Simulation summary

hexagonal Ge3Zr5 (P6_3/mcm, hexagonal), (0001)-plane biaxial strain: +2% by DFT-r2SCAN => atomic volume 20.5 Å3/atom
cubic MoNbNiRu (F-43m, cubic) by PBEsol+SOC => DOS near EF (about ±0.2 eV) 1.365 states/eV per atom
tetragonal AlIr3 (I4/mcm, tetragonal), P = 15 GPa by SevenNet-l3i5 (machine-learned potential) => atomic volume 13.6 Å3/atom
WNb2S3Se3 (P3m1) by HSE06+D3(BJ) => DOS near EF (about ±0.2 eV) 0.398 states/eV per atom
dhcp aluminum (P6_3/mmc, hexagonal), +2.25% equibiaxial strain in (0001), other strain components zero by PET-MAD-S 1.6 (machine-learned potential) (remark: without LO-TO splitting) => highest phonon wavenumber at q = 0 (without LO–TO splitting) 322 cm⁻¹
hexagonal GaInSSe (P6_3mc, hexagonal) by BEEF-vdW => ΔHf -0.55 eV/atom
Nb4SiC5 (R3m) by MS1 (remark: doubtful: it includes the strain energy of another functional's geometry) => ΔHf 0.50 eV/atom
Pd7Al (P-1) by PET-MAD-S 1.6 (machine-learned potential) => ΔHf -0.34 eV/atom